Computed values

When cubic BiAuCa2 (Fm-3m) is calculated with r2SCAN+rVV10, the mean atomic volume is 26.6 Å3/atom.
We ran r2SCAN+rVV10 on InTeF7 (P21) and found that its mean atomic volume is 15.2 Å3/atom.